Computed values

C$_{13}$H$_{10}$N$_4$O$_5$ in C2, +3% biaxial strain in the (010) plane by HSE06+D3 -> d$_{max}$ from C to its first coordination shell 1.458 Å, relative change in the (010) interplanar spacing -1.754 %
ordered Hf$_{0.5}$Ti$_{2.5}$Ga$_2$ in P4/m, on the lattice of HfTi5Si4 by WC -> DOS near E$_F$ (about ±0.2 eV) 1.236 states/eV per atom